Computed values

According to HSE06, a Ge vacancy defect near the (001) Ge/GeO2 interface (0.1 Å deep in the a-GeO2 layer measured from interface 2, bonded to 1 Ge and 3 O) (remark: one site in one model; shallow levels aren't counted; includes a wider rearrangement of the stack) has a stable charge across the gap of Ge of 0.00 e. According to r²SCAN, oxygen vacancy near the HfO2/Ge(001) interface (d = 4.6 Å into a-HfO2 from interface #1, Ge(001) (upper face)/HfO2, site CN = 3 (to Hf)) (remark: one site in one model; shallow levels aren't counted; includes a wider rearrangement of the stack; a lower structure may be missing) has a stable charge across the gap of Ge of 2 e. According to r²SCAN, O_i in the interfacial region of Al2O3 on Ge(001) (6.3 Å into the amorphous Al2O3 from interface 2, the lower (001) face of Ge against Al2O3, bonded to 1 Al + 1 O at charge 0) (remark: one site in one model; shallow levels aren't counted) has a stable charge across the gap of Ge of 0.00 e.